tetragonal VNbB [I4/mmm] | SCAN+rVV10 | calculated bandgap 0.00 eV